First-principles data

Calculations on Fr$_{2}$K$_{6}$Te$_{3}$Se (space group #42) with DFT (r2SCAN) yield an atomic volume of 48.3 A^3/atom. Calculations on VTaNb (space group #107) with DFT (r2SCAN) yield an atomic volume of 16.5 A^3/atom. With PET-OMat-S (machine-learned potential), we obtain for MgCd$_{5}$Se$_{4}$Te$_{2}$ (space group #156) an atomic volume of 31.5 A^3/atom. Calculations on BaGa$_{2}$Se$_{2}$Te$_{2}$ (space group #66) with hybrid DFT (HSE06) yield an atomic volume of 33.1 A^3/atom.